Computed values

r2SCAN molecular dynamics gives the recoil ejection of Al from the surface of AlN(10-10), with one OH on each top Al and one H on each top N (kick along the outward normal to the Al atom, which has 4 Al-N bonds to the surface and lies 3.09 Å below the highest atom, 0.93 nm² cell at 0 K, one trajectory after a recoil of 24.74 eV) a kinetic energy of the Al along the normal (at 97.39 fs) of 1.31 eV and a kinetic energy of the Al along the normal (at 113.34 fs) of 1.15 eV.